Crystal, Space group, Method, Average volume per atom [Å^3/atom]
monoclinic MgZn(OH)4, P2/m, r²SCAN+rVV10, 7.8